gas-phase reaction In(allyl)Cl2 → InCl2 + allyl by a collision-limit estimate on CCSD(T)//PBE0-D3(BJ) (remark: not checked against measurements; the program warned about an electronic state) -> log10 of an upper bound on the high-pressure rate constant in s⁻¹ at 300 °C 0.3
otherwise clean GaAs(110), reaction CH3* + H* → CH4(g) (recombinative desorption) at two bonded surface atoms (Ga-CH3 and Sb-H), 1.35 nm² cell by r2SCAN+rVV10 -> Bader atomic charge Q(Sb) of the reacting atom in the transition-state structure -0.22 e, Bader atomic charge Q(Ga) of the reacting atom in the transition-state structure 0.82 e, Bader atomic charge Q(H) of the reacting atom in the transition-state structure -0.09 e, Bader atomic charge Q(C) of the reacting atom in the transition-state structure -0.38 e
near-interface Si dangling-bond defect (two Ge neighbors, one Si neighbor) in HfO₂/SiO₂/strained Si₀.₇₅Ge₀.₂₅(001) (lattice-matched in plane to Si), 0.6 Å into the Si0.75Ge0.25 from interface 4, the lower (001) face of Si0.75Ge0.25 against SiO2, total charge 0, reaction: Si-H + H2O → Si-OH + H2 by HSE06 + transition-state theory with a kT/h prefactor (remark: one path at one site in one model; not checked against measurements) -> log10(k_forward [s⁻¹]), ZPE included, at 125 °C -6.5, log10(k_forward [s⁻¹]), ZPE included, at 400 °C 1.7, log10 k_r (s⁻¹, ZPE-corrected, T = 125 °C) -9.0, log10 k_r (s⁻¹, ZPE-corrected, T = 400 °C) 0.2
gas-phase reaction IrCl3 → IrCl2 + Cl by PBE0-D3(BJ) (remark: not checked against measurements; spin-orbit coupling is treated only roughly) -> reaction enthalpy at 298 K 249.5 kJ mol⁻¹